HSE06 run on interstitial oxygen near the interface between amorphous Al₂O₃ and the underlying amorphous InGa₃Zn₂O₈, 0.9 Å into the amorphous InGa3Zn2O8 from interface 2, bonded to 1 Al + 1 In + 1 O at charge +2, bonded to 1 Ga + 1 In + 1 Zn at charge -2 (remark: one site in one model; includes a wider rearrangement of the stack; the defect moves or rebonds away from this site; not converged with the cell's size; its depth differs with its charge; this method missed its lab check) finished: transition level above valence band of amorphous InGa3Zn2O8 (0/-2) = 1.58 eV, transition level below conduction band of amorphous InGa3Zn2O8 (0/-2) = 1.28 eV, transition level above valence band of amorphous Al2O3 (0/-2) = 1.20 eV, transition level below conduction band of amorphous Al2O3 (0/-2) = 4.24 eV
HSE06 run on O vacancy with extra H and F, near the a-HfO₂/a-InGa₃Zn₂O₈ interface, within non-crystalline InGa₃Zn₂O₈, 0.7 Å from interface no. 1 (remark: one site in one model; one charge is only metastable; the passivant doesn't stay bonded at the defect; this method missed its lab check) finished: transition level above valence band of amorphous InGa3Zn2O8 (+2/+1) = 4.19 eV